[r²SCAN+SOC] Ta5As2P3 (space group P-6m2), Sb substituting for P (site 2 of 2), 1 in 9: N(E) within ~0.4 eV of EF = 0.159 states/eV per atom
[DFT (r2SCAN)] W2IrCo (space group P4/mmm), iron substituting for cobalt, 1/8 substitution: N(E) within ~0.4 eV of EF = 0.560 states/eV per atom
[mBEEF] Sc5CCl8 (space group C2/m), nitrogen substituting for chlorine (site 2 of 4), 1/16 substitution: N(E) within ~0.4 eV of EF = 0.355 states/eV per atom
[DFT (r2SCAN)] eta-AuSn4 (space group Ccce): N(E) within ~0.4 eV of EF = 0.404 states/eV per atom
[vdW-DF-cx] Sc2Ru3In (space group Cmmm), neutral indium-on-scandium antisite defect, supercell size: 24 atoms: N(E) within ~0.4 eV of EF = 0.979 states/eV per atom
[DFT (PBEsol)] Sc9NbGe6 (space group P-6), near configuration (remark: doubtful: the average over energy may be far from the value at the Fermi level itself, and can even change the other way): N(E) within ~0.4 eV of EF = 0.710 states/eV per atom
[MS1] ScRuPtSn (space group I-4m2): N(E) within ~0.4 eV of EF = 0.261 states/eV per atom
[DFT (PBEsol)] Ti5Si3 (pentatitanium trisilicide) (space group I4/mcm), neutral carbon interstitial defect, supercell size: 32 atoms: N(E) within ~0.4 eV of EF = 0.922 states/eV per atom